MgZnAsI [R-3m] | r2SCAN0 | computed smallest direct gap: 2.882 eV